First-principles data

InGa2N3(1 1 0) (space group Cmc21, no. 36), thickness t = 9.9 Å; HSE06@PBE; ionization potential (IP) 6.24 eV
MgIn3(1 0 0) (space group I4/mmm, no. 139), thickness t = 6.9 Å; PET-OMat-S (machine-learned potential); surface formation energy 0.41 J m-2
PtNiGe (space group Pmmn); PBE (remark: doubtful: it includes the strain energy of another functional's geometry); formation enthalpy -0.21 eV/atom
HfTiO4(1 0 0) (space group P-421m, no. 113), thickness t = 7.1 Å; PBE; E_vac − E_CBM 5.02 eV
WMoS3Se (space group P3m1, no. 156), Ta dopant on a W site, site fraction 1/4; PBE (remark: doubtful: it includes the strain energy of another functional's geometry); energy of substitution -0.83 eV
Pt10GaAlP2 (space group Pmmm); PBE; near-Fermi-level density of states (DOS, window half-width ≈ 0.4 eV) 0.208 states/eV per atom
Ti2Sn3S5Se5 (space group P3m1, no. 156), Sb dopant on a Sn site (site 3 of 3), Sb doping level: 11.1%; PBE+D3(BJ) (remark: doubtful); net spin magnetization integrated over the cell 0.223 μB; maximum local spin moment 0.026 μB
ZrTiSi2O8 (space group P-4m2, no. 115); PW91; formation enthalpy -2.92 eV/atom